Calculated properties

BEEF-vdW on rev-vdW-DF2 geometries predicts that an ordered monolayer of the amine C6H7N (R-NH2 → RNH2*, R = phenyl) on bare GaN(10-10) (3.04 molecules per nm², 1 per cell) (remark: this kind of calculation missed its lab check; such changes were mostly too negative; protons moved, so the layer isn't quite the equation's product) has a work function shift ΔΦ on coating (vacuum-level step, excluding band bending) of -0.99 eV. DFT (r2SCAN) gives cubic sodium chloride (Fm-3m, #225) (under [100] uniaxial tensile stress) a volumetric strain at a tensile strain of 1% of 0.7 %, a volumetric strain at a tensile strain of 2.5% of 1.7 %, a volumetric strain at a tensile strain of 5% of 3.5 %, a volumetric strain at a tensile strain of 7.5% of 5.3 %, a volumetric strain at a tensile strain of 8.1% of 5.8 % and a volumetric strain at a tensile strain of 8.8% of 6.3 %. HSE06 on r²SCAN+rVV10 geometries gives zinc blende GaN with Be on 4.17% of the cation sites and Hf on 4.17% of the cation sites (stress-free, one quasi-random Ga44Be2Hf2N48 cell) (remark: this method missed its lab check) a calculated band gap Eg (counting any defect levels) of 3.05 eV. r²SCAN+rVV10 gives a C atom (bonded to 3 H and Si; one of 5 alike) of intact adsorbed SiMe3(NHSiMe3) on clean monoclinic HfO2(001) surface (coverage = 0.95/nm2) (remark: the surface is metastable, as it has a lower form; at best metastable, as a reacted form is lower; a bond of the surface opens) a r(C-H) of 1.09 Å, a r(C-Si) of 1.87 Å and a vertical offset Δz from the highest non-H atom of the pre-adsorption surface of 4.8 Å. r²SCAN ΔSCF on r²SCAN+rVV10 geometries gives a C atom (bonded to 2 H, N and C; one of 4 alike) of intact adsorbed Zr(NEtMe)4 on bare cubic TaN(100), distorted (coverage 0.65 per nm²) (remark: its lab check passed, but had no case like this; the thin slab distorts; the surface is metastable, as it has a lower form; the slab is probably too thin, so it may be 0.4 eV off; the hole is probably overscreened in this small cell) a BE(C 1s) relative to the Fermi edge with single-line experimental calibration of 286.53 eV. r²SCAN-D4/SMD//B3LYP-D4 with no outer waters predicts that the aqueous conversion of [Ce(C5H7O2)2(H2O)4]⁺ (square antiprismatic, doublet, ligand bound by 4 carbonyl O) to [Ce(C5H7O2)2(H2O)5]⁺ (capped square antiprismatic, doublet, ligand bound by 4 carbonyl O) (balanced by liquid water; ligand, in any protonation state: acetylacetonate) (remark: not checked against measurements; Ce's f orbital was held fixed, which can move it by several kJ/mol) has a standard free energy change ΔG° at 25 °C of 0.7 kJ mol⁻¹. LAK on r²SCAN geometries gives an O atom (bonded to 2 Ga and 2 Zn at 1.84 to 2.22 Å) in amorphous GaZnO_x (Ga/Zn = 1/1) (no defects, quench #7) (remark: such values missed their lab check; a learned potential made the glass) a ¹⁷O quadrupole coupling C_Q (eQV_zz/h) of -3.90 MHz. DFT-PBEsol gives the band of the symmetric N-H stretch of NH2 bonded to two Ru (2 modes per cell) at the reacting site after the step N2H4 → NH2* + NH2* (N2H4 dissociates at its N-N bond) on bare Ru(0001) (1.0 nm² cell) (remark: such values missed their lab check in r2SCAN+rVV10; the product may have lower forms) an intensity-weighted centroid of the harmonic frequencies of 3315 cm⁻¹. r²SCAN+rVV10//rev-vdW-DF2 predicts that the overall reaction RhF6(g) + 3 Zn(C2H5)2(g) → Rh(s) + 3 ZnF2(g) + 3 C2H4(g) + 3 C2H6(g) (remark: this method missed its lab check, putting depositions too far uphill) has an E_elec(products) − E_elec(reactants) of -7.96 eV, a free energy of reaction, ΔGr, at 200 °C and a partial pressure of 1 bar for each gas of -11.29 eV, a free energy of reaction, ΔGr, at 300 °C and a partial pressure of 1 bar for each gas of -11.95 eV and a free energy of reaction, ΔGr, at 400 °C and a partial pressure of 1 bar for each gas of -12.59 eV. a mean-field microkinetic model on RPBE//rev-vdW-DF2 (worse than guessing on published processes) predicts that a three-step thermal ALD process for MoSi2 with a MoI4 dose, a SiCl4 dose and a H2 dose, in that order, on Mo/Si-terminated tetragonal MoSi2(110) (doses: 10 Pa for 2 s then 100 Pa for 10 s then 100 Pa for 10 s, with 5 s purges) (remark: this model missed its lab check; growth from the precursor alone may be false; no growth of MoSi2; that may be false, as this functional puts deposition too far uphill) has a net Mo deposition per ALD cycle at 100 °C of 0.00 atoms/nm² and a net Si deposition per ALD cycle at 100 °C of -0.11 atoms/nm². ωB97M-V/SMD//B3LYP-D4 predicts that the first transition state in the aqueous cleavage of the W-O bond of WO2(OH)-OWO2OH (a cluster model of WO3) by HF2⁻ (6 further explicit waters, etchant at 1 mol/L, a path on which the metal first binds the new group; at this point: W-F forms and H transfer) has a Wiberg bond index (WBI) for the W-O bond to the departing group of 0.83, an IAO net charge q(W) of the central atom of 2.08 e, an IAO atomic charge on the departing O atom of -0.82 e and a Wiberg index of the developing W···F bond of 0.04. DD-PBE0 on r²SCAN geometries predicts that an extra Al atom in amorphous La2Hf2O7 (charge +3, mean over cells) (remark: not checked against measurements; a learned potential made the glass; a lower path may be missing) has a barrier for 10 Å migration out of its deepest site of 3.02 eV. DFT (r2SCAN) gives zirconium interstitial in amorphous Zr41Si11N48 (largest-void insertion with ionic relaxation, mean of the per-site values) (remark: this method missed its lab check; a learned potential made the glass; other atoms move most in some hops; some hops don't start from their lowest state; the glass settled further at some sites; single hops understate the barrier to diffusion) a lowest single-hop migration barrier of 1.31 eV and a solution energy at the saddle point of the lowest-barrier hop, relative to bulk Zr of 0.82 eV. rev-vdW-DF2 gives an ordered monolayer of the amine C4H11N (R-NH2 → RNH2*, R = butyl) on bare Pt(111) (4.28 molecules per nm², 2 per cell) (remark: not checked against measurements) a per-molecule reaction energy ΔEr (from the uncoated surface and gaseous reactant, ΔEr < 0 favorable) of -1.29 eV, a monolayer formation energy per unit area from the uncoated surface and the gas (negative if favourable) of -5.5 eV/nm² and a substrate workfunction (WF) before SAM deposition of 5.99 eV. r²SCAN+rVV10 predicts that wurtzite ZnS doped with 50% Cd on the cation sites (zero stress, one Zn24Cd24S48 special quasirandom structure (SQS)) has an effective coordination of Zn atoms of 4.0, a mean bond distance of Zn to its bonded neighbours of 2.344 Å, an effective coordination of Cd atoms of 4.0, a mean bond distance of Cd to its bonded neighbours of 2.519 Å, an effective coordination of S atoms of 3.9 and a mean bond distance of S to its bonded neighbours of 2.415 Å. DFT (r2SCAN) gives an O atom (bonded to 1 In, 1 Ga and 1 Zn; 3.51 Å from the defect) at interstitial H (charge -1; as a hydroxyl; nearest metals Ga at 2.4 Å, In at 2.7 Å, In at 2.7 Å, In at 2.9 Å and In at 3.1 Å) in amorphous In-Ga-Zn oxide (In:Ga:Zn = 4:1:1) (remark: not checked against measurements; a learned potential made the glass; metals trap two of the electrons, and in HSE06 such forms are almost never as stable as charge +1; includes a lasting rearrangement of the glass; without the cell's charged background, about 0.2 eV higher per unit of positive charge; with the core hole its sign may differ) an initial-state O 1s core-level shift (CLS) from the mean O binding energy in the defect-free film of 0.53 eV and an initial-state ΔBE(O 1s) vs. the same atom without the defect of 0.30 eV. G0W0@ωB97X-D3(BJ)//ωB97X-D3(BJ) gives gaseous CHBr2 (name: dibromomethyl radical) (remark: not checked against measurements) an ionisation energy of occupied level 1, counted from the highest, degenerate levels grouped of 8.5 eV, an ionisation energy of occupied level 2, counted from the highest, degenerate levels grouped of 10.9 eV, an ionisation energy of occupied level 3, counted from the highest, degenerate levels grouped of 11.4 eV, an ionisation energy of occupied level 4, counted from the highest, degenerate levels grouped of 12.4 eV, an ionisation energy of occupied level 5, counted from the highest, degenerate levels grouped of 13.5 eV and an ionisation energy of occupied level 6, counted from the highest, degenerate levels grouped of 14.5 eV. r²SCAN+rVV10 predicts that the reaction I(g) → I(surface) on initially bare Si(100), with buckled dimers (p(2×2)), after adsorbing 5.1 I per nm² (1.18 nm² cell) (remark: this method missed its lab check on metals) has a mean differential reaction energy over the range from zero to this coverage of -3.03 eV. DFT (r2SCAN) gives Si impurity in cubic niobium monocarbide (Fm-3m, #225) (chemical potentials bounded by the elemental phases or spontaneous vacancy formation, competing compounds not considered) (remark: this method missed its lab check; this route is in doubt) an activation energy for Nb-vacancy-mediated diffusion at equilibrium under Nb-rich conditions, referenced to the most stable site of 6.89 eV, an equilibrium activation energy Q for diffusion via C vacancies in the Nb-rich limit, measured from its lowest-energy site of 3.42 eV, an equilibrium activation energy Q for diffusion via Nb vacancies in the C-rich limit, measured from its lowest-energy site of 6.82 eV and an activation energy for C-vacancy-mediated diffusion at equilibrium under C-rich conditions, referenced to the most stable site of 3.61 eV. r²SCAN+rVV10 gives the reaction Si-C + HBr → Si-Br + H-C of one molecule with one Si-C bond in amorphous Si-O-C network in which 9% of the atoms are C and none are H (model stoichiometry Si42C10O64) (at one 1.89 Å bond picked as typical, with the attacked Si bonded to 2 O and 2 C, and the leaving C to 4 Si at angles of 82°, 112° and 120° to the bond, at the transition state) (remark: the glass is a bond-switching model) a partial-Hessian imaginary frequency (remaining host atoms fixed) of 987 cm⁻¹, a distance between the attacked Si and the leaving C of 2.11 Å, an interatomic distance from the attacked Si center to the Br of the reacting molecule of 2.92 Å, an internuclear distance r from the transferred H to the Br of the attacking molecule of 1.97 Å and a distance d(C–H) between the leaving and transferred atoms of 1.40 Å. DFT (r2SCAN) gives an O atom (bonded to 3 In; 3.53 Å from the defect) at interstitial H (charge +1; as a hydroxyl; nearest metals Zn at 2.6 Å, In at 2.6 Å, Ga at 2.6 Å, In at 2.7 Å and Zn at 2.8 Å) in InGaZnO4 (amorphous) (remark: such values missed their lab check; a learned potential made the glass; includes a lasting rearrangement of the glass) a ¹⁷O quadrupole coupling C_Q (eQV_zz/h) of 2.81 MHz and an EFG tensor asymmetry of 0.68. RPBE on rescaled r²SCAN geometries predicts that a freestanding nanowire (growth direction [100], diameter 0.92 nm) of tetragonal Al3Ru2 (I4/mmm, #139) (15-atom Al9Ru6 repeat unit, axial transport at 300 K) (remark: not checked against measurements) has a Sharvin conductance of 6.28 G₀, a Sharvin conductance per unit area of 0.720 ×10¹⁵ S/m², a ballistic conductance per area normalized to the bulk value of 1.51 and a σ/σ_bulk in the constant relaxation time approximation with τ = τ_bulk of 1.13. r²SCAN on r²SCAN+rVV10 geometries gives a C atom (in C4FeO4; bonded to O and Fe; one of 4 alike) of the adsorbed product of the step Fe(CO)5 → Fe(CO)4* + CO on hydroxylated α-cristobalite SiO2(101) (single silanols, 4.9 OH/nm²) (coverage = 0.61/nm2) (remark: the product may have lower forms) a Bader atomic charge q(C) in the electronic ground state of 0.91 e and a CLS_max − CLS_min for C 1s over like atoms (initial state) of 0.70 eV. r²SCAN on HSE06 geometries gives Ta_Al in α-aluminum oxide (charge 0, spin 1, about C3 symmetry, nucleus: Al with 6 O at 1.84 to 1.97 Å, 2.85 Å from the atom with the most spin, mean of 3 alike) a quadrupole coupling constant CQ(²⁷Al) of -2.08 MHz and a Voronoi spin population of the atom of 0.006 electrons.